dissociative electron ionisation of an isolated TiCl2(NH2)2 molecule into TiCl(NH2)2⁺, atomic chlorine and 2 outgoing electrons by CCSD(T)//ωB97X-D3(BJ) (remark: not checked against measurements; some of this molecule's thresholds have a large triples correction) => 0 K thermochemical limit for the reaction 11.54 eV
B-Ta2O5, Ca incorporated on the Ta sublattice by DD-RSH-CAM => zero-phonon line (ZPL) for electron capture at q = -2 3.21 eV, reorganisation energy λ for electron capture by a centre of charge -2 1.96 eV, mean phonon energy ħω for electron capture at q = -2 56 meV, Huang–Rhys factor S (lower bound, electron capture, q = -2) 34.9, classical CC-diagram barrier to nonradiative electron trapping by a defect of charge -2 0.20 eV, photoluminescence peak energy for radiative recombination of a conduction-band electron with the defect in charge state -2 1.25 eV
gaseous Si(NH2)⁻, triplet, anion of: amidosilicon by PBE0-D3(BJ)//ωB97X-D3(BJ) (remark: the singlet is spin-contaminated, so the true gap may differ much; a ground state's spin is unsure; the ion is at best metastable) => E_el(S = 0) − E_el(S = 1) 0.10 eV
Ir(111), with a quarter layer of O in fcc hollows (2×2), reacted SiH2 (split into SiH (on Ir and O) and H (on Ir)), coverage 0.98 per nm² by r2SCAN on r2SCAN+rVV10 geometries (remark: other products may be lower) => Φ (with adsorbate) 5.80 eV
intermediate in the gas-phase ligand metathesis AlH(CH3)2 + Al(C2H5)3 → AlH(C2H5)(CH3) + Al(C2H5)2(CH3), singlet, with both the old and the new bonds by ωB97X-D3(BJ) => entropy relative to the separated reactants at 298 K and 1 bar -204.8 J/(mol K), Al···Al separation in the additional bonding interaction between the two reactants 2.54 Å, bond order from Mayer analysis of the extra Al···Al contact between the two reacting species 0.21, sum of Hirshfeld charges on the atoms of the first reactant -0.02 e
N on O's site in amorphous In-Ga-Zn oxide (In:Ga:Zn = 3:1:1), at an O site originally bonded to In at 2.10 Å, In at 2.18 Å, In at 2.23 Å, In at 2.40 Å, Fermi level at the conduction band minimum, against ½N2 and ½O2 by HSE06 (remark: a learned potential made the glass; not checked against measurements, and a related check on crystals missed; one site in one model) => formation energy of the defect in the +1 charge state 6.03 eV, formation energy of the defect in the -1 charge state 3.83 eV
amorphous phase of In-Ga-Zn-O with 1:2:1 cation stoichiometry, O atom (bonded to 1 In, 2 Ga and 1 Zn; 2.86 Å from the defect) at interstitial H (charge -1; as a hydroxyl; nearest metals Ga at 2.5 Å, Ga at 2.6 Å, Zn at 2.6 Å, In at 2.8 Å and Ga at 2.8 Å) by r²SCAN (remark: not checked against measurements; a learned potential made the glass; it may ionize in a larger cell; metals trap two of the electrons, and in HSE06 such forms are almost never as stable as charge +1; without the cell's charged background, about 0.2 eV higher per unit of positive charge; with the core hole its sign may differ) => initial-state contribution to the O 1s binding energy shift from the average over O atoms in the defect-free film 0.35 eV, O 1s BE shift (initial state only, same atom, defective minus pristine) 0.01 eV
HI adsorbed on Si-terminated PtSi(011) (axes b < a < c) by optB88-vdW//rev-vdW-DF2 (remark: the same calculation in rev-vdW-DF2 missed its lab check; some starts fell apart, so it may be short-lived) => adsorption energy ΔE_ads (exothermic negative) -0.34 eV
amorphous In-Ga-Zn oxide (In:Ga:Zn = 1:3:6), 11 non-hydroxyl O atoms (those within 4 Å of the defect) at interstitial H (charge +1; as a hydroxyl; nearest metals Zn at 2.5 Å, Zn at 2.5 Å, In at 2.7 Å, Ga at 2.9 Å and Zn at 3.0 Å) by r²SCAN (remark: not checked against measurements; a learned potential made the glass; the structure isn't a minimum in HSE06; without the cell's charged background, about 0.2 eV higher per unit of positive charge) => average defect-induced change in the initial-state O 1s binding energy of the same atoms 0.12 eV
amorphous Si3N4 with surface densities of 4.3 NH2 and 4.3 NH per nm², tetraisopropoxohafnium adsorbed on a full inhibitor layer of acetylacetone (enol) (bound by Hacac + NH2* → C5H7O2* + NH3; 3.4 per nm²), 1.16 nm² cell by transition-state theory on ωB97M-V//r2SCAN+rVV10 (remark: not checked against measurements; crowded by its periodic images; one patch of a glass that a learned potential made; the slab has a lower form; with estimated vibrations) => activation energy of non-dissociative desorption at 250 °C (Arrhenius) 1.46 eV, log10 k_des (k_des in s⁻¹) for desorption of the intact molecule at 150 °C 5.7, log10 k_des (k_des in s⁻¹) for desorption of the intact molecule at 250 °C 9.0, log10 k_des (k_des in s⁻¹) for desorption of the intact molecule at 350 °C 11.3
regular Ge-Ge bond near the GeO2/Ge(001) interface, 1.1 Å into the Ge from interface 1, total charge 0, reaction: Ge-Ge + H2 → Ge-H + H-Ge by r2SCAN+rVV10 (remark: one path at one site in one model; not checked against measurements) => barrier height for the reverse reaction 1.48 eV
adsorbate-free Cu(111), surface Cu atom (bonded to 9 Cu, and to Br of the adsorbate; level with the adsorbate-free surface's top heavy atom; one of 4 alike) beside intact adsorbed ZrBr4, coverage 1.14 per nm² by RPBE ΔSCF on r2SCAN+rVV10 geometries (remark: its lab check passed, but had no case like this) => Cu 2p3/2 binding energy (referenced to the Fermi level, calibrated to one measured line) 932.62 eV, Cu 2p3/2 relative binding energy (substrate line set to zero) -0.19 eV
bare wurtzite ZnO(10-10), surface Zn atom (bonded to 3 O, and to N of the adsorbate; level with the adsorbate-free surface's top heavy atom; Zn-O 1.94 to 2.06 Å, Zn-adsorbate N 2.03 Å) beside the adsorbed product of the step Hf(NMe2)4 → Hf(NMe2)3* + NMe2*, coverage 0.75 per nm² by r2SCAN ΔSCF on r2SCAN+rVV10 geometries (remark: its lab check passed, but had no case like this; the product may have lower forms) => Zn 2p3/2 relative binding energy (substrate line set to zero) 0.47 eV, ΔBE_initial(Zn 2p3/2) vs. substrate peak 0.57 eV, Zn 2p3/2 core-level shift from the substrate line (final-state part only) -0.10 eV
(2×1)-reconstructed silicon (100) surface with one bromine atom bonded to each dimer atom, one impact of a neutral 15 eV Ar atom, incident along the normal, aimed at a point 0.1 Å from the middle of the widest gap between the top atoms, on a line that passes 1.90 Å from Si 1.2 Å below the top and 0.15 Å from Si 2.5 Å below the top, slab at 0 K, depths below the host's highest atom, negative above it by r2SCAN molecular dynamics (remark: one trajectory, not a mean) => nearest-neighbor distance d_NN of the projectile at 661.5 fs 3.26 Å
gas-phase ion-pair formation e⁻ + Hf(OMe)4(OH2) → Hf(OMe)3(OH2)⁺ + OCH3⁻ + e⁻ by ωB97M-V//ωB97X-D3(BJ) (remark: not checked against measurements) => 0 K thermochemical limit for the reaction 8.08 eV
zinc-blende GaAs (space group F-43m, cubic), interstitial As, charge -1, atom: Ga with 4 As at 2.34 to 2.49 Å, 2.3 Å from the defect by PBEsol ΔSCF on r2SCAN geometries (remark: such values missed their lab check, which had only other elements; one k-point can split like atoms by about 0.3 eV) => Ga 2p core-level shift relative to the perfect crystal -0.53 eV
Cr single atom + V_Se(top) in free-standing GaSe monolayer, where it lands from above by r2SCAN+rVV10 (remark: this method missed its lab check) => atom height above the monolayer mid-plane 2.65 Å
baddeleyite (ZrO2), Cu incorporated on the Zr sublattice, charge +2, spin 3/2, about C1 symmetry, nucleus: O with 3 Zr at 2.09 to 2.16 Å, 3.93 Å from the atom with the most spin by HSE06 (remark: a lower, rearranged state exists; the ground state is unsure) => ¹⁷O A_iso -2.71 MHz, uniaxial hyperfine constant b of the oxygen-17 nucleus (A∥ = a + 2b) -3.43 MHz, spin density integrated over the atom's Voronoi cell 0.060 electrons, s-projected spin magnetization within the atom's PAW sphere 0.002 electrons, p contribution to the site's PAW-sphere spin magnetisation 0.054 electrons
Al (space group Fm-3m, cubic), free-standing 1.15 nm thick (111) film, 5 atomic layers, with 7.3 F atoms/nm² adsorbed in an ordered layer on the top face by r²SCAN => DOS(E_F) normalised by the number of atoms in the conductor 0.409 states/(eV atom)
polar orthorhombic (Pca21) ZrO2 with Al on 6.25% of the cation sites and W on 3.12% of the cation sites, stress-free, one quasi-random Zr29Al2WO64 cell by r2SCAN+rVV10 => effective number of nearest neighbors of Al 5.5, mean interatomic distance from Al to its bonded neighbors 1.947 Å, effective number of nearest neighbors of Zr 6.4, mean interatomic distance from Zr to its bonded neighbors 2.133 Å, effective number of nearest neighbors of W 5.4, mean interatomic distance from W to its bonded neighbors 1.896 Å
gas-phase reaction AlF → Al + F by a collision-limit estimate on CCSD(T)//PBE0-D3(BJ) with Lindemann falloff (remark: not checked against measurements) => log₁₀ k_ub (s⁻¹), upper bound at T = 300 °C and p(N2) = 100 Pa -53.7
the gas-phase reaction HfCl3(OAc) → HfCl3 + OAc by PBE0-D3(BJ) => minimum Hf-O distance to the leaving ligand in the reactant 2.133 Å, longest Hf-O contact to the leaving ligand before dissociation, in the reactant 2.195 Å, total Wiberg-Mayer bond index to the leaving ligand 0.91, net charge on the dissociating ligand in the undissociated reactant from Bader analysis -0.67 e, electronic dissociation energy to frozen fragments 582 kJ/mol
NiHf6Sb2 (space group P-62m, hexagonal), r2SCAN structure by r2SCAN + SOC + Boltzmann transport with a constant mean free path (remark: the same calculation in r2SCAN missed its lab check; so anisotropic that a polycrystal's value can lie far from the mean) => ordinary Hall effect (OHE) coefficient in a weak a-axis magnetic field at 295 K (negative for electrons) -0.757 ×10⁻¹⁰ m³/C, ordinary part of the weak-field Hall coefficient at 295 K for H//c (R_H < 0 if electron-like) 71.3 ×10⁻¹⁰ m³/C, ordinary ⟨R_H⟩ (295 K, B → 0, orientation average) 23.3 ×10⁻¹⁰ m³/C
amorphous phase of In-Ga-Zn-O with 1:3:2 cation stoichiometry, In atom (bonded to 5 O; 2.69 Å from the defect) at an O vacancy (charge 0; the missing O was bonded to 1 In and 2 Ga; nearest metals Ga at 1.5 Å, Ga at 1.6 Å, In at 2.7 Å, Zn at 3.3 Å and In at 3.5 Å) by r²SCAN (remark: such values missed their lab check, which had only other elements; a learned potential made the glass) => ¹¹⁵In quadrupolar coupling constant C_Q 432 MHz, electric field gradient asymmetry parameter 0.27